{"compound": "LaCoAl4", "space_group": "Pmma, #51", "method": "DFT (r2SCAN)", "CIE L*": 80, "a* value": -1, "b* (CIELAB color)": 3, "C* value in CIELAB color space": 3}
{"compound": "CuAu6Sn", "space_group": "C2/m, #12", "method": "DFT (r2SCAN)", "CIE L*": 87, "a* value": 1, "b* (CIELAB color)": 13, "C* value in CIELAB color space": 13}